Crystal	Case	Theory	Remark	Result
suspended 6-cation-layer-thick TiO2 membrane cut parallel to the (101) plane of anatase (I41/amd)	p(2×1), clean surfaces, 1 substitutional La at Ti sites with 1 F at O sites per 39 Å² cell, dopants in the second cation layer from the surface	r2SCAN on r2SCAN+rVV10 geometries	not checked against measurements	solution energy (taking up hexagonal La2O3 and HF and giving off rutile TiO2 and H2O) 0.664 eV per La; doping-induced change in the vacuum level difference (dopant-side surface minus opposite surface) -0.65 eV
unsupported (111) nanosheet comprising 6 cationic layers of orthorhombic Pca21-ZrO2	polar c axis, 1×2 supercell, 2 OH⁻ adsorbed on the positive surface and as many H⁺ on the negative, 2 La substituting for Zr and 1 O vacancy, all per 92 Å² cell, dopants in the central layers	PBEsol on r2SCAN+rVV10 geometries	not checked against measurements	La solution energy with hexagonal La2O3 as reactant and monoclinic ZrO2 as product 0.452 eV per La
a free-standing (001) film of 6 cation layers cut from monoclinic (P21/c) HfO2	2×1 cell, bare, doped with 1 La for Hf and 1 F for O per 53 Å² cell, dopants in the second cation layer	one-shot HSE06 on r2SCAN+rVV10 orbitals and geometries	not checked against measurements; includes a lasting rearrangement of the host	La solution energy with hexagonal La2O3 and HF as sources and monoclinic HfO2 and H2O as sinks -0.421 eV per La
a free-standing (0001) film of 7 cation layers cut from α (corundum, R-3c) Al2O3	indexed on a 4.8 × 4.8 × 13.0 Å cell, 2×2 cell, bare, doped with 1 La for Al per 78 Å² cell, dopants in the outermost cation layer	r2SCAN on r2SCAN+rVV10 geometries	not checked against measurements	solution energy (taking up hexagonal La2O3 and giving off corundum) -0.203 eV per La; doping-induced change in the vacuum level difference (dopant-side surface minus opposite surface) -1.43 eV